| crystal | space group | theory | calculated band gap [eV] | observed |
|---|---|---|---|---|
| Cu₂GaAlSe₄ | I4̄, No. 82 | DFT-r2SCAN | 0.98 | CuAl0.5Ga0.5Se2 (alloy): band gap = 2.21 eV (single crystal, 10 K, from A exciton series, wavelength-modulated reflectivity) |